Ti2NiAl3 (#194) was studied in DFT-r2SCAN, where its imaginary part of the dielectric constant due to interband transitions at 3 eV equals 14 and its imaginary part of the dielectric constant due to interband transitions at 5 eV equals 12.
Ni4CuAl2 (#11) was studied in DFT-r2SCAN, where its imaginary part of the dielectric constant due to interband transitions at 3 eV equals 8.9 and its imaginary part of the dielectric constant due to interband transitions at 5 eV equals 9.6.
Mg3Cu2Ga3 (#63) was studied in DFT-r2SCAN, where its imaginary part of the dielectric constant due to interband transitions at 3 eV equals 14 and its imaginary part of the dielectric constant due to interband transitions at 5 eV equals 3.4.
Zr3Ti2Sn3 (#193) was studied in DFT-r2SCAN, where its imaginary part of the dielectric constant due to interband transitions at 3 eV equals 11 and its imaginary part of the dielectric constant due to interband transitions at 5 eV equals 8.7.
CaCu2ZnGa (Imm2) was studied in DFT-r2SCAN, where its imaginary part of the dielectric constant due to interband transitions at 0.5 eV equals 61, its imaginary part of the dielectric constant due to interband transitions at 0.75 eV equals 55, its imaginary part of the dielectric constant due to interband transitions at 1 eV equals 35, its imaginary part of the dielectric constant due to interband transitions at 1.25 eV equals 29, its imaginary part of the dielectric constant due to interband transitions at 1.5 eV equals 22 and its imaginary part of the dielectric constant due to interband transitions at 2 eV equals 13.
Within DFT-r2SCAN, AgIn4F12 (I4/mmm) is found to have an imaginary part of the dielectric constant due to interband transitions at 0.5 eV of 0.00, an imaginary part of the dielectric constant due to interband transitions at 0.75 eV of 0.16, an imaginary part of the dielectric constant due to interband transitions at 1 eV of 0.42, an imaginary part of the dielectric constant due to interband transitions at 1.25 eV of 0.42, an imaginary part of the dielectric constant due to interband transitions at 1.5 eV of 0.29 and an imaginary part of the dielectric constant due to interband transitions at 2 eV of 0.12.
La6SbSe2S3 (#12) was studied in r2SCAN+rVV10, where its imaginary part of the dielectric constant due to interband transitions at 3 eV equals 4.5 and its imaginary part of the dielectric constant due to interband transitions at 5 eV equals 6.3.
Within DFT-r2SCAN, SrPd5Te2 (Immm) is found to have an imaginary part of the dielectric constant due to interband transitions at 0.5 eV of 69, an imaginary part of the dielectric constant due to interband transitions at 0.75 eV of 37, an imaginary part of the dielectric constant due to interband transitions at 1 eV of 21, an imaginary part of the dielectric constant due to interband transitions at 1.25 eV of 14, an imaginary part of the dielectric constant due to interband transitions at 1.5 eV of 12 and an imaginary part of the dielectric constant due to interband transitions at 2 eV of 10.